First-principles data

magnesium bromide [P3̄m1, No. 164] | r²SCANh | formation energy per atom -1.75 eV/atom; vs measured: formation enthalpy = -517 kJ/mol (trigonal)
L12 ThRh₃ | rev-vdW-DF2 | formation energy per atom -0.70 eV/atom; vs measured: formation enthalpy = -321.7 kJ/mol (cubic, 298 K)
NbCo₃ [P6₃mc, No. 186] | BLYP | formation energy per atom -0.10 eV/atom; vs measured: NbCo3 (phase not stated): formation enthalpy = -14.1 kcal/mol (298 K)
K3B6O10Cl [R3m] | rev-vdW-DF2 | formation energy per atom -2.50 eV/atom